DFT results

tetragonal CuAl₂ (I4/mcm, no. 140), suspended (101)-oriented film, 0.75 nm in thickness,, 12 atomic layers, Al termination top and bottom, bulk-truncated d12(Al–Cu) = 0.34 Å, ordered F adatoms (4.3 nm⁻²) on the top face only; RPBE on rescaled r²SCAN geometries; Fermi-level DOS normalized per conductor atom 0.494 states/(eV atom)
tetragonal Al₃Zr (I4/mmm, no. 139), suspended (110)-oriented film, 1.27 nm in thickness,, D0₂₃, 9 atomic layers, symmetric Al termination; DFT-r2SCAN; Fermi-level DOS per atom 0.265 states/(eV atom)